Simulation summary

BeCl4Li2 (space group I-42m, tetragonal) by PBE → net magnetic moment μ 0.0 μB/atom
CsFeO8S2 (space group P-3, trigonal) by r2SCANh → volume per atom 15 Å3/atom
As2CdCuLa (space group P3m1, trigonal) by HSE06 → ΔEf -0.8 eV atom⁻¹
H7Mg2Tc (space group C2/c, monoclinic), species: H2 by r2SCAN → average H2 desorption energy for complete release 0.80 eV per molecule, theoretical weight loss on complete H2 release 4.59 %
KNaSiF6 (space group F-43m) by DD-r2SCANH → calculated E_gap 14.4 eV
TcTi2Zn (space group Fm-3m, cubic) by r2SCAN → G-modulus 57 GPa, Young modulus 154 GPa
BrCa2N (space group R-3m, rhombohedral) by r2SCAN → volume per atom 20 Å3/atom
BaPb2IF5 (space group P4/nmm) by r2SCAN+rVV10 → net magnetic moment μ 0.0 μB/atom
BBaCO6Sc (space group P21/m, monoclinic) by r2SCAN → G-modulus 42 GPa, Young modulus 109 GPa
H2O6OsSr (space group P1, triclinic), start: HSE06 by derived from G0W0 from HSE06 → Eg(G0W0) − Eg(HSE06) 1.42 eV
LuZnON (space group P4/nmm) by HSE06 → calculated E_gap 1.8 eV
ThGeO4 (space group I41/amd), start: r²SCAN by GW (G0W0 from r2SCAN) → calculated E_gap 6.7 eV
CsAlF4 (space group P-62m) by r2SCAN+rVV10 → D_calc 4.18 g/cc, formation energy with respect to competing phases -15 meV per atom, E_coh 5.04 eV atom⁻¹
BrZr (space group P21/m, monoclinic) by PBE → D_calc 5.56 g/cc, formation energy with respect to competing phases 193 meV per atom, E_coh 4.61 eV atom⁻¹, electronic DOS g(EF) 0.48 per eV per atom
NaO6RbV2 (space group P-4, tetragonal) by r2SCAN → volume per atom 21 Å3/atom
PdRe2Se2Ta14 (space group I4/mmm, tetragonal) by r2SCAN+rVV10 → net magnetic moment μ 0.0 μB/atom
ClHN (space group Cm, monoclinic) by r2SCAN+rVV10 → D_calc 1.63 g/cc, formation energy with respect to competing phases 329 meV per atom, E_coh 2.92 eV atom⁻¹
NaRu2P2 (space group I4/mmm) by r2SCAN+rVV10 → volume per atom 15 Å3/atom
AuCl6CuRb2 (space group I4/mmm, tetragonal) by HSE06 → calculated minimum direct band gap 0.69 eV
MgPtY (space group P-62m, hexagonal) by the RPA on formation and cohesion (on PBEsol's orbitals) → RPA-calculated E_form -0.98 eV atom⁻¹
H5NaO6Te (space group P1, triclinic) by r2SCAN+rVV10 → D_calc 3.65 g/cc, formation energy with respect to competing phases 6 meV per atom, E_coh 3.72 eV atom⁻¹
Ti3Tc (space group Fm-3m), no spin by r2SCAN → G-modulus 18 GPa, Young modulus 52 GPa
Zr2Fe3Si4 (space group Cmce) by r2SCAN → net magnetic moment μ 0.2 μB/atom
P2Sc (space group Pnma, orthorhombic) by r2SCAN → ΔEf -1.0 eV atom⁻¹